Simulation summary

Ga4Mg2Sm in Immm, #71 / r2SCAN meta-GGA / phonon-limited resistivity at 300 K along the most conductive direction (r2SCAN): 18.43 micro-ohm cm
BaBiCu in P6_3/mmc, #194 / r²SCAN+rVV10 / crystallographic density D_x: 7.50 g cm⁻³ / energy above the convex hull of competing phases: 62 meV atom⁻¹ / crystal binding energy relative to isolated atoms: 3.64 eV/atom / Fermi-level density of states: 0.04 per eV per atom
As4S4 in C2/c, (11-1) surface / r²SCAN+rVV10 / surface energy σ: 0.16 J/m²
Sr3UO6 in P21/c / r2SCAN meta-GGA / crystallographic density D_x: 6.13 g cm⁻³ / energy above the convex hull of competing phases: 6 meV atom⁻¹ / crystal binding energy relative to isolated atoms: 6.14 eV/atom
Nb3NiSe6 (0001) in P6_322, #182 / r2SCAN meta-GGA / surface energy σ: 0.43 J/m²
AgY3 in Pnma, #62 / r2SCAN meta-GGA / volume: 29.1 Å^3/atom
In2MgSc5 in P4/mmm, #123 / r2SCAN meta-GGA / largest atom-resolved magnetic moment: 0.73 μ_B / μ_0M_s: 0.00 T / absolute value of the spin polarization at E_F: 0.00 % / energy of the lowest non-ferromagnetic order relative to the ferromagnetic state: -14 meV per magnetic atom
defect chalcopyrite Al2CdTe4 / HSEsol / calculated lowest direct bandgap: 2.54 eV / calculated band-gap energy (incl. SOC): 2.24 eV / crystallographic density D_x: 5.07 g cm⁻³ / energy above the convex hull of competing phases: -24 meV atom⁻¹; vs measured: density 5.1 g/cm³ (defect chalcopyrite, structure assignment uncertain)